Task: estimate the r²SCAN result for hexagonal titanium monophosphide [P6_3/mmc].
Answer: C11 240 GPa, C12 85.1 GPa, C13 99.4 GPa, C33 269 GPa and C44 140 GPa

Q: What does r2SCAN+rVV10 give for monoclinic Y4InAsTe2 [P2/m]?
A: The L* (CIELAB colour) is 64, the CIELAB a* is 1, the CIE b* is -1 and the C*_ab is 1.

Q: What does r²SCAN give for tetragonal Mn3B2 [P4/mbm]?
A: The free-carrier plasma energy without interband screening is 3.58 eV, the smallest eigenvalue of the unscreened plasma frequency tensor is 3.37 eV, the energy of the lowest-lying plasmon is 12.15 eV, the localised surface plasmon Q factor (−ε_1/ε_2) for 633 nm light is 0.26, the opaque-surface solar absorptance α_sol is 38 % and the daylight transmittance of a 10 nm film is 21 %.

Task: estimate the r2SCAN+rVV10 result for tetragonal Cu2GaSnTe4 [I-42m].
Answer: L* (CIELAB colour) 65, CIELAB a* 1, CIE b* 0.00 and C*_ab 1

Q: What does r²SCAN give for tetragonal YZrAu4 [P4/mmm]?
A: The maximum ρλ over the transport axes is 52.8 ×10⁻¹⁶ Ω m².

Task: estimate the r2SCAN+rVV10 result for tetragonal tribarium diantimonide [I-42d].
Answer: electron density-of-states effective mass 0.45 mₑ, effective density of states in the conduction band at 300 K 7.7e+18 per cm³, spacing of the two lowest CBs 0.38 eV, hole mass 0.71 mₑ, m*_DOS,h 1.1 mₑ and N_v at 300 K 2.8e+19 per cm³

Q: What does r2SCAN+SOC give for tetragonal Al2MoO6 [P4_2/mnm]?
A: The spin-splitting energy ΔE (VB) is 0.00 meV, the spin-splitting parameter α of the valence band is 0.00 eV Å, the CB spin splitting is 0.00 meV and the k-linear conduction-band spin-splitting coefficient is 0.00 eV Å.

Task: estimate the r²SCAN result for monoclinic Y2Cr4Si3C3 [C2/c].
Answer: maximum ρλ over the transport axes 124 ×10⁻¹⁶ Ω m²

Task: estimate the r²SCAN result for LiEuErS3 [C2/m].
Answer: Li–S nearest-neighbor distance 2.46 Å, Er–S nearest-neighbor distance 2.68 Å and Eu–S nearest-neighbor distance 2.93 Å

Task: estimate the r²SCAN result for monoclinic La3Ag2Ga4 [C2/m].
Answer: K_0 65 GPa

Q: What does r²SCAN give for trigonal La2Y [P-3m1]?
A: The plasma energy is 3.29 eV, the rms electron group velocity at E_F is 3.59 ×10⁵ m/s, the ρ_0 × λ is 17.6 ×10⁻¹⁶ Ω m², the ω_p,min is 3.07 eV, the max. plasma freq. is 3.40 eV and the resistivity × MFP along the best axis is 16.3 ×10⁻¹⁶ Ω m².

Task: estimate the r²SCAN result for hexagonal Sc5Bi3 [P6_3/mcm].
Answer: plasma energy 2.14 eV, rms electron group velocity at E_F 2.64 ×10⁵ m/s, ρ_0 × λ 31.1 ×10⁻¹⁶ Ω m², ω_p,min 1.82 eV, max. plasma freq. 2.67 eV and resistivity × MFP along the best axis 21.2 ×10⁻¹⁶ Ω m²

Q: What does r2SCAN+U give for monoclinic CaCu3(P2O7)2 [P2_1/c]?
A: The P–O nearest-neighbor distance is 1.51 Å, the Cu–O nearest-neighbor distance is 1.95 Å and the Ca–O nearest-neighbor distance is 2.38 Å.

Task: estimate the r²SCAN result for monoclinic BaUTiO6 [P2_1/c].
Answer: C46 -2.9 GPa

Task: estimate the r²SCAN result for Sr2YOsO6 [P21/c].
Answer: b-axis hole mass m_h,b 1.8 mₑ and a-axis hole effective mass 2.1 mₑ

Q: What does r2SCAN+rVV10 give for HgSn2Br6 [C2/m]?
A: The theoretical direct band gap with SOC is 2.29 eV.

Q: What does r²SCAN give for orthorhombic TiTa5Fe6 [Immm]?
A: The average Bader volume of Ti is 9.8 Å3, the average Bader volume of Ta is 14.7 Å3 and the average Bader volume of Fe is 14.4 Å3.

Q: What does r2SCAN+SOC give for monoclinic bismuth orthovanadate [C2]?
A: The spin-splitting energy ΔE (VB) is 8 meV and the CB spin splitting is 340 meV.

Q: What does r2SCAN+rVV10 give for C10H12O4 [P-1]?
A: The C 2p electron count per atom (filled states) is 2.7, the DOS-weighted average of E − E_VBM over occupied C 2p states is -5.16 eV, the H 1s electron count per atom (filled states) is 0.7, the DOS-weighted average of E − E_VBM over occupied H 1s states is -5.60 eV, the O 2p electron count per atom (filled states) is 4.4 and the DOS-weighted average of E − E_VBM over occupied O 2p states is -3.92 eV.

Task: estimate the r²SCAN result for hexagonal BaPt3AuGa [P-6m2].
Answer: real part of the dielectric function at 633 nm -4.5 and dielectric loss factor ε″ at 633 nm wavelength 19

Q: What does r²SCAN give for tetragonal Ba4MgIn3 [P4/mmm]?
A: The Ba–In nearest-neighbor distance is 3.69 Å and the Ba–Mg nearest-neighbor distance is 3.74 Å.

Q: What does r2SCAN+rVV10 give for monoclinic CeAu2Br6 [C2/c]?
A: The Au–Br nearest-neighbor distance is 2.43 Å and the Ce–Br nearest-neighbor distance is 2.67 Å.

Q: What does r²SCAN give for Ca2IrC2 [P-3m1]?
A: The plasma energy is 3.69 eV, the rms electron group velocity at E_F is 4.67 ×10⁵ m/s, the ρ_0 × λ is 19.4 ×10⁻¹⁶ Ω m², the ω_p,min is 2.29 eV, the max. plasma freq. is 5.52 eV and the resistivity × MFP along the best axis is 10.1 ×10⁻¹⁶ Ω m².

Q: What does r²SCAN give for triclinic Au2F5 [P-1]?
A: The Au–F nearest-neighbor distance is 1.91 Å.